Calculated properties

## the aqueous conversion of [Ga(CHN4)(H2O)5]²⁺ (octahedral, singlet, ligand bound by 1 ring N) to [Ga(CH2N4)(OH)(H2O)4]²⁺ (octahedral, singlet, ligand bound by 1 ring N, protonated at ring N), balanced by liquid water; ligand, in any protonation state: tetrazolate
ωB97M-V/SMD//B3LYP-D4 with no outer waters results
remark: not checked against measurements
standard ΔG at 25 °C: -0.6 kJ/mol